Calculations on Pr₅Fe₂In₄ in No. 55 with DFT-PBE (remark: 4f levels left out) yield a computed E_CBM − E_VBM over the mesh k-points only (may exceed the true Eg, taken as 0 if below 0.1 eV) of 0.00 eV.
With DFT-r2SCAN, we obtain for Cs₄Mn₃NiF₁₂ in No. 166 a computed E_CBM − E_VBM over the mesh k-points only (may exceed the true Eg, taken as 0 if below 0.1 eV) of 2.86 eV.
With DFT-PBE, we obtain for NbCrP in No. 62 a computed E_CBM − E_VBM over the mesh k-points only (may exceed the true Eg, taken as 0 if below 0.1 eV) of 0.00 eV.
Calculations on Pr2CrC2 in Pnma with DFT-PBE (remark: 4f levels left out) yield a computed E_CBM − E_VBM over the mesh k-points only (may exceed the true Eg, taken as 0 if below 0.1 eV) of 0.00 eV.
Calculations on BaCoNiF₆ in No. 9 with DFT-r2SCAN yield a computed E_CBM − E_VBM over the mesh k-points only (may exceed the true Eg, taken as 0 if below 0.1 eV) of 1.93 eV.
Calculations on LiCuMnO₂ in No. 62 with PBE+U yield a computed E_CBM − E_VBM over the mesh k-points only (may exceed the true Eg, taken as 0 if below 0.1 eV) of 0.00 eV.
Calculations on Co₂SiO₅ in No. 36 with PBE+U yield a computed E_CBM − E_VBM over the mesh k-points only (may exceed the true Eg, taken as 0 if below 0.1 eV) of 1.39 eV.
With PBE+U, we obtain for Na2Re2NiO7 in Cmcm a computed E_CBM − E_VBM over the mesh k-points only (may exceed the true Eg, taken as 0 if below 0.1 eV) of 0.00 eV.